Computed values

| compound | symmetry | system | functional | length of the most stretched W–C bond at 0% tensile strain [angstrom] | length of the most stretched W–C bond at 1% tensile strain [angstrom] | length of the most stretched W–C bond at 2.5% tensile strain [angstrom] | length of the most stretched W–C bond at 5% tensile strain [angstrom] | length of the most stretched W–C bond at 7.5% tensile strain [angstrom] | length of the most stretched W–C bond at 10% tensile strain [angstrom] |
|---|---|---|---|---|---|---|---|---|---|
| WC | No. 187 | WC prototype, [2-1-13] tensile loading, all other stresses zero | r²SCAN | 2.199 | 2.216 | 2.243 | 2.289 | 2.336 | 2.384 |